Q: What does HSE06+D3 give for KPbLaSn2Te5 [R3m]?
A: The calculated smallest direct band-gap energy Eg,dir is 1.14 eV and the calculated density is 6.24 g/cc.

Task: estimate the DFT-HSE06 result for OF2 [Imm2].
Answer: calculated smallest direct band-gap energy Eg,dir 5.05 eV

Q: What does r²SCANh give for 2H-SiC?
A: The calculated smallest direct band-gap energy Eg,dir is 5.13 eV, the calculated density is 3.24 g/cc and the decomposition energy ΔEd (compound minus competing phases) is -312 meV/atom.
In experiments on it, the density is 3.2 g/cm³ (2H wurtzite, single crystal, X-ray density, X-ray diffraction). In experiments on SiC (cubic, F-43m), the smallest direct gap is 6.0 eV (300 K).

Task: estimate the DFT-HSE06 result for Sm3MgAlS7 [P63] (remark: 4f levels left out).
Answer: calculated smallest direct band-gap energy Eg,dir 3.77 eV

Q: What does rev-vdW-DF2 give for r-BS [R-3m]?
A: The calculated smallest direct band-gap energy Eg,dir is 3.19 eV.

Q: What does r²SCANh give for Si19As4 [P3m1]?
A: The calculated smallest direct band-gap energy Eg,dir is 1.23 eV, the calculated density is 2.91 g/cc and the decomposition energy ΔEd (compound minus competing phases) is 31 meV/atom.

Task: estimate the DFT-HSE06 result for Ca4(O2)F6 [C2/m].
Answer: calculated smallest direct band-gap energy Eg,dir 6.30 eV

Q: What does HSEsol give for RbLiMg7Te6Se2 [P3m1]?
A: The calculated smallest direct band-gap energy Eg,dir is 3.26 eV, the calculated Eg^SOC is 3.03 eV, the calculated density is 3.06 g/cc and the decomposition energy ΔEd (compound minus competing phases) is 73 meV/atom.

Task: estimate the DFT-HSE06 result for HgCdZn2S4 [I-42m].
Answer: calculated smallest direct band-gap energy Eg,dir 2.03 eV

Q: What does DFT-HSE06 give for Na5Cu7O6 [Immm]?
A: The calculated smallest direct band-gap energy Eg,dir is 2.49 eV, the calculated density is 4.04 g/cc and the decomposition energy ΔEd (compound minus competing phases) is 24 meV/atom.

Q: What does DFT-HSE06 give for LiHoMgWN4 [P21/c] (remark: 4f levels left out)?
A: The calculated smallest direct band-gap energy Eg,dir is 3.45 eV and the calculated Eg^SOC is 3.34 eV.

Q: What does DFT-HSE06 give for Ba2AuP [I41/amd]?
A: The calculated smallest direct band-gap energy Eg,dir is 1.24 eV.

Task: estimate the DFT-HSE06 result for CaSb2S4 [C2/m].
Answer: calculated smallest direct band-gap energy Eg,dir 2.27 eV

Q: What does DFT-r2SCAN give for SrWSiN4 [P1]?
A: The calculated smallest direct band-gap energy Eg,dir is 3.25 eV.

Q: What does DFT-HSE06 give for HfOSe [P213]?
A: The calculated smallest direct band-gap energy Eg,dir is 4.16 eV and the calculated Eg^SOC is 3.19 eV.

Q: What does DFT-HSE06 give for ordered ZnIn1.5Ga0.5O4 [R-3m]?
A: The calculated smallest direct band-gap energy Eg,dir is 3.15 eV, the calculated density is 6.59 g/cc and the decomposition energy ΔEd (compound minus competing phases) is 47 meV/atom.